GGA-PBEsol predicts that the band of the antisymmetric C-H stretch of CH2 bonded to C and N (mixed with the symmetric C-H stretch of CH3 bonded to C; 2 modes per cell) at the reacting site after the step O-H* + O-Hf(NEtMe)3* → (O)2Hf(NEtMe)2* + HNEtMe (earlier: Hf(NEtMe)4 binds at O-H and loses NEtMe as HNEtMe) on SiO2 (amorphous, surface OH: 4.1 nm⁻²) (1.5 nm² supercell) (remark: not checked against measurements; one small patch, and a learned potential made the glass; the product may have lower forms) has an IR band intensity per simulation cell (electric field along the surface normal) of 5.8 km/mol.

GGA-PBEsol gives the band of the scissor of GeH2 bonded to two Si (one mode per cell) at the reacting site before the step Cl* + H* → HCl(g) (with one atom from each of two neighbouring top atoms that aren't dimerised (GeH-Cl and GeH-H); each site atom also has an outer H) on Si(001)-2×1 with all other surface sites capped by H (2.4 nm² supercell) (remark: not checked against measurements; rough, from few k-points) an integrated IR absorption intensity per cell, summed over both in-plane polarisations of 1.4 km/mol.